First-principles data

Crystal  Space group  System  Method  Remark  Energy of formation [eV]
Ta3Nb2TiC6  P1, no. 1  neutral C self-interstitial (C_i), vs. pure elements, 24 atoms/cell  hybrid DFT (HSE06)  doubtful: it includes the strain energy of another functional's geometry  5.26
Pt5Ag7  Pm, no. 6  neutral O interstitial defect (O_i), 36-atom simulation cell, Pt-rich chemical potentials  DFT (PBEsol)  -  1.47
Cd5SeTe4  I-4m2, no. 119  neutral Cd self-interstitial (Cd_i), vs. pure elements, 30 atoms/cell  DFT (LDA)  -  1.78
CaPt3B  Pm, no. 6  neutral B-on-Pt antisite (B_Pt) (12-fold site), vs. pure elements, 30 atoms/cell  DFT (PBEsol)  -  2.33
Au6AgIn3  P21/m, no. 11  neutral Ag-on-In antisite (Ag_In) (next to 7 Au and 1 In), vs. pure elements, 40 atoms/cell  hybrid DFT (HSE06)  doubtful: it includes the strain energy of another functional's geometry  0.65
CaLa2In9  P4/mmm  neutral In vacancy (site 1 of 4), 24-atom cell, from the pure elements  PET-OMat-S (machine-learned potential)  -  0.93
CoGa2Al6  P31m  neutral Al-on-Ga antisite, 54-atom cell, from the pure elements  DFT (PBEsol)  -  0.31
Ga2Al2As3Sb  Cmm2  neutral As vacancy (site 1 of 2), 32-atom cell, from the pure elements  DFT (LDA)  doubtful: it includes the strain energy of another functional's geometry  3.41
ScRu6P4  P-6m2, no. 187  neutral Ru vacancy (V_Ru) (4-fold site), vs. pure elements, 33 atoms/cell  AM05  doubtful: it includes the strain energy of another functional's geometry  1.68
In3AsSb2  P3m1  neutral Sb vacancy (site 2 of 4), 36-atom cell, from the pure elements  DFT (r2SCAN)  doubtful  2.40
ZnAl2Se4  P-42m, no. 111  neutral Al vacancy (V_Al), vs. pure elements, 56 atoms/cell  r²SCAN+D4  doubtful: it includes the strain energy of another functional's geometry  4.67
MnAu5Cu  P4/mmm, no. 123  neutral C interstitial defect (C_i), vs. pure elements, 28 atoms/cell  DFT (r2SCAN)  -  3.55
Ir3PtGa4  P4/mmm, no. 123  neutral Ga vacancy (V_Ga) (14-fold site), vs. pure elements, 32 atoms/cell  DFT (r2SCAN)  -  1.71
Si6C5Ge  C222  neutral Ge-on-Si antisite (3-fold site), 72-atom cell, from the pure elements  DFT (LDA)  doubtful: it includes the strain energy of another functional's geometry  0.81
ScAg2In  Fm-3m, no. 225  neutral In-on-Ag antisite (In_Ag), vs. pure elements, 64 atoms/cell  SG4  doubtful: it includes the strain energy of another functional's geometry  0.10
HfPTe  C2/m, no. 12  neutral Te vacancy (V_Te), vs. pure elements, 30 atoms/cell  r²SCAN+SOC  doubtful: it includes the strain energy of another functional's geometry  2.51
CrRh4Ga3  R-3m  neutral Rh-on-Ga antisite (8-fold site), 32-atom cell, from the pure elements  vdW-DF2  doubtful: it includes the strain energy of another functional's geometry  1.54
Sn3Ge7Si6  Cm, no. 8  neutral Si-on-Ge antisite (Si_Ge) (site 1 of 7), vs. pure elements, 48 atoms/cell  AM05  doubtful: it includes the strain energy of another functional's geometry  0.07
Ba2ZnGa4Ge3  P-4m2, no. 115  neutral Zn-on-Ga antisite (Zn_Ga) (site 3 of 3), vs. pure elements, 30 atoms/cell  hybrid DFT (HSE06)  doubtful: it includes the strain energy of another functional's geometry  0.14
SrScSb  P4/nmm, no. 129  neutral Sc-on-Sb antisite (Sc_Sb), vs. pure elements, 24 atoms/cell  DFT (PBEsol)  -  4.11
half-Heusler GdNiBi  -  neutral O interstitial defect (O_i), vs. pure elements, 24 atoms/cell  DFT (r2SCAN)  doubtful: it includes the strain energy of another functional's geometry  -1.55
Pd6B  C2/c  neutral H interstitial, 42-atom cell, B-rich  DFT (r2SCAN)  -  -0.07
BaCu2S2  Pnma, no. 62  neutral S vacancy (V_S) (site 1 of 2), vs. pure elements, 40 atoms/cell  hybrid DFT (HSE06)  doubtful: it includes the strain energy of another functional's geometry  3.72
Ca2HfPt4Ga3  P-4m2, no. 115  neutral Hf self-interstitial (Hf_i), vs. pure elements, 30 atoms/cell  DFT (PBEsol)  -  2.35
Sr2CaPbS4  P2/m, no. 10  neutral Pb-on-Ca antisite (Pb_Ca), vs. pure elements, 32 atoms/cell  DFT (LDA)  doubtful: it includes the strain energy of another functional's geometry  3.35
ScZr2Al  P4/mmm  neutral Zr vacancy, 32-atom cell, from the pure elements  PET-OMat-S (machine-learned potential)  -  1.95
WMoGe4  Cmmm  neutral Mo vacancy, 36-atom cell, from the pure elements  BLYP  doubtful: it includes the strain energy of another functional's geometry  0.73
Zr3Ge  P1, no. 1  neutral Zr vacancy (V_Zr) (4-fold site), 32-atom simulation cell, Zr-rich chemical potentials  PET-OMAD-S (machine-learned potential)  -  3.12
ZrTi4S10  P-3m1, no. 164  neutral O interstitial defect (O_i), vs. pure elements, 45 atoms/cell  DFT (LDA)  doubtful: it includes the strain energy of another functional's geometry  -1.49
Y3AgIn5  P31m, no. 157  neutral In vacancy (V_In) (9-fold site), vs. pure elements, 27 atoms/cell  r²SCAN+SOC  doubtful: it includes the strain energy of another functional's geometry  1.32
CoAl3  P-3m1, no. 164  neutral Co vacancy (V_Co), 36-atom simulation cell, Al-rich chemical potentials  DFT (r2SCAN)  -  0.72
NbMo2Pt  P42/mmc, no. 131  neutral Mo-on-Pt antisite (Mo_Pt), vs. pure elements, 32 atoms/cell  optPBE-vdW  doubtful: it includes the strain energy of another functional's geometry  0.79